First-principles data

At the HSE06 level, a Se-on-O substitution in quartz (silica) (P3221) (spin state with total moment 2 μB for defect charge +2 and 1 μB for defect charge +1, metastable form of the defect at charge +2) (remark: one vibration describes it poorly; from an extrapolated curve; such values missed their lab check) shows a dimensionless Huang–Rhys coupling constant S for the defect relaxing in charge state +2 from its charge +1 geometry of 38.

At the DD-r²SCAN level, a Cd-on-Hf substitution in m-hafnium oxide (total magnetic moment 0 μB for q = 0 and 1 μB for q = -1) (remark: a lower electronic state was found; one charge is never the lowest (negative U); one vibration describes it poorly; such values missed their lab check) shows a dimensionless Huang–Rhys coupling constant S for the defect relaxing in charge state 0 from its charge -1 geometry of 31, a ħω_eff, charge state q = 0, along the 0/-1 configuration coordinate of 77 meV and a ħω_eff, charge state q = -1, along the 0/-1 configuration coordinate of 28 meV.

According to HISS, interstitial H in beta-Si3N4 (P63/m) (net spin 1 μB at charge 0 and 0 μB at charge -1, in a metastable form at charge -1) (remark: one charge is never the lowest (negative U); one vibration describes it poorly; such values missed their lab check) has a dimensionless Huang–Rhys coupling constant S for the defect relaxing in charge state 0 from its charge -1 geometry of 41, a ħω_eff, charge state q = 0, along the 0/-1 configuration coordinate of 56 meV, a dimensionless Huang–Rhys coupling constant S for the defect relaxing in charge state -1 from its charge 0 geometry of 16, a ħω_eff, charge state q = -1, along the 0/-1 configuration coordinate of 99 meV, an emission linewidth at 0 K for electron capture by the 0 charge state of 0.45 eV and a 0 K emission peak width (FWHM) for capture of a VBM hole by the -1 charge state of 0.68 eV.